Computed values

formula	space group	system	functional	remark	result
C-type Y2O3	-	substitutional Bi impurity at the Y site, on the Y site with 6 O neighbours at a mean 2.28 Å, net spin 1 μB at charge +1 and 0 μB at charge 0	DD-r2SCAN	one charge is never the lowest (negative U)	configuration-coordinate difference ΔQ between the q = +1 and q = 0 equilibrium geometries 1.54 amu^½ Å; largest single-atom relaxation between charge states +1 and 0 0.13 angstrom
hexagonal La2O3	P-3m1	interstitial O, net spin 0 μB at charge 0 and 1 μB at charge -1, in a metastable form at charge -1	DD-r2SCAN	one charge is never the lowest (negative U)	configuration-coordinate difference ΔQ between the q = 0 and q = -1 equilibrium geometries 2.74 amu^½ Å; largest single-atom relaxation between charge states 0 and -1 0.10 angstrom
quartz (SiO2)	No. 154	substitutional F impurity at the O site paired with H at an interstitial site, net spin 0 μB at charge +2 and 1 μB at charge +1, in a metastable form at charge +1	r2SCAN	one charge is never the lowest (negative U); the pair isn't bound at some charges	configuration-coordinate difference ΔQ between the q = +2 and q = +1 equilibrium geometries 9.01 amu^½ Å; largest single-atom relaxation between charge states +2 and +1 0.71 angstrom
wurtzite BeO	-	substitutional F impurity at the O site, net spin 1 μB at charge 0 and 0 μB at charge -1	r2SCAN	one charge is never the lowest (negative U)	configuration-coordinate difference ΔQ between the q = 0 and q = -1 equilibrium geometries 3.06 amu^½ Å; largest single-atom relaxation between charge states 0 and -1 0.53 angstrom
GaN	-	substitutional B impurity at the Ga site paired with a N-site vacancy, net spin 0 μB at charge +3 and 1 μB at charge +2	HSE06	one charge is never the lowest (negative U)	configuration-coordinate difference ΔQ between the q = +3 and q = +2 equilibrium geometries 4.20 amu^½ Å; largest single-atom relaxation between charge states +3 and +2 0.28 angstrom
O_i near the a-HfO2/a-InGaZnO4 interface	-	5.5 Å into the amorphous HfO2 from interface 2, bonded to 2 Hf + 1 O at charge +2, bonded to 3 Hf at charge -2	HSE06	one site in one model; a metastable level; the defect moves or rebonds away from this site; its depth differs with its charge; this method missed its lab check; includes rebonding	configuration-coordinate difference ΔQ between the 0 and -1 charge states 20.3 amu^½ Å
near-interface H interstitial in the o-HfO2(100)/a-Al2O3 stack	-	6.3 Å into the orthorhombic HfO2 from interface 2, bonded to 1 O at charge +1, bonded to 2 Hf at charge -1	HSE06	one site in one model; its depth differs with its charge; this method missed its lab check; includes rebonding	configuration-coordinate difference ΔQ between the +1 and -1 charge states 8.1 amu^½ Å
bixbyite In2O3	-	substitutional Mo impurity at the In site paired with H at an interstitial site, on the In site with 6 O neighbours at a mean 2.19 Å, net spin 1 μB at charge +3 and 2 μB at charge +2	DD-r2SCAN	the pair isn't bound at some charges	configuration-coordinate difference ΔQ between the q = +3 and q = +2 equilibrium geometries 2.04 amu^½ Å; largest single-atom relaxation between charge states +3 and +2 0.19 angstrom